Calculated properties

indium zinc oxide (amorphous, 1 In per 2 Zn), O atom (bonded to 1 In and 3 Zn at 1.96 to 2.23 Å) (the higher in coupling of 2 such), no defects, quench #4 | LAK on r2SCAN geometries (remark: such values missed their lab check; a learned potential made the glass) | quadrupole coupling C_Q of ¹⁷O: 2.62 MHz
amorphous oxide with a metal composition of In:Ga:Zn = 3:1:2, O atom (bonded to 3 In and 1 Zn; to 2 In, 1 Ga and 1 Zn without the defect; 3.72 Å from the defect) at interstitial H (charge +1; as a hydroxyl; nearest metals Zn at 2.4 Å, Zn at 2.5 Å, Zn at 2.7 Å, Zn at 2.8 Å and Ga at 3.1 Å) | LAK on r2SCAN geometries (remark: such values missed their lab check; a learned potential made the glass) | quadrupole coupling C_Q of ¹⁷O: 3.18 MHz
indium zinc oxide (amorphous, 1 In per 1 Zn), O atom (bonded to 3 In and 1 Zn; 2.88 Å from the defect) at interstitial H (charge -1; as a hydroxyl; nearest metals In at 2.5 Å, In at 2.5 Å, In at 2.7 Å, Zn at 2.8 Å and In at 2.9 Å) | HSE06 on r2SCAN geometries (remark: such values missed their lab check; a learned potential made the glass; it may ionize in a larger cell; metals trap two of the electrons, and in HSE06 such forms are almost never as stable as charge +1; the sign means little, as η is near 1) | quadrupole coupling C_Q of ¹⁷O: 3.76 MHz
amorphous In-Ga-Zn oxide (In:Ga:Zn = 2:1:3), O atom (bonded to 1 In and 2 Ga; 3.84 Å from the defect) at an O vacancy (charge 0; the missing O was bonded to 3 In and 1 Zn; nearest metals In at 2.2 Å, In at 2.3 Å, Zn at 2.4 Å, Zn at 3.2 Å and Zn at 3.2 Å) | HSE06 on r2SCAN geometries (remark: such values missed their lab check; a learned potential made the glass; it may ionize in a larger cell; includes a lasting rearrangement of the glass) | quadrupole coupling C_Q of ¹⁷O: 5.57 MHz
gallium zinc oxide (amorphous, 2 Ga per 1 Zn), O atom (bonded to 2 Ga and 1 Zn; 1.80 Å from the defect) at interstitial H (charge +1; as a hydroxyl; nearest metals Ga at 2.4 Å, Zn at 2.5 Å, Ga at 2.6 Å, Ga at 3.0 Å and Ga at 3.1 Å) | LAK on r2SCAN geometries (remark: such values missed their lab check; a learned potential made the glass) | quadrupole coupling C_Q of ¹⁷O: 3.89 MHz
amorphous oxide with a metal composition of In:Ga:Zn = 1:4:1, O atom (bonded to 1 In, 1 Ga and 1 Zn; 3.07 Å from the defect) at an O vacancy holding one H (charge +1; as H on metal; the missing O was bonded to 1 In, 1 Ga and 1 Zn; nearest metals Ga at 1.9 Å, In at 2.1 Å, Zn at 2.2 Å, Ga at 3.5 Å and Zn at 3.6 Å) | HSE06 on r2SCAN geometries (remark: such values missed their lab check; a learned potential made the glass) | quadrupole coupling C_Q of ¹⁷O: 6.13 MHz
amorphous oxide with a metal composition of In:Ga:Zn = 1:2:1, O atom (bonded to 2 In and 2 Zn; 3.31 Å from the defect) at an O vacancy holding one H (charge +1; as H on metal; the missing O was bonded to 1 In and 2 Ga; nearest metals Ga at 1.6 Å, Ga at 2.8 Å, In at 2.8 Å, In at 2.9 Å and Zn at 3.2 Å) | r2SCAN (remark: such values missed their lab check; a learned potential made the glass) | quadrupole coupling C_Q of ¹⁷O: -2.14 MHz | field-gradient asymmetry η: 0.30
amorphous In-Ga-Zn oxide (In:Ga:Zn = 5:1:6), O atom (bonded to 1 In and 3 Zn; 2.61 Å from the defect) at an O vacancy holding two H (charge +2; as one H on metal and a hydroxyl; the missing O was bonded to 2 In and 1 Ga; nearest metals Ga at 1.8 Å, In at 2.3 Å, In at 2.4 Å, Zn at 3.4 Å and Zn at 3.7 Å) | LAK on r2SCAN geometries (remark: such values missed their lab check; a learned potential made the glass; the sign means little, as η is near 1) | quadrupole coupling C_Q of ¹⁷O: 3.72 MHz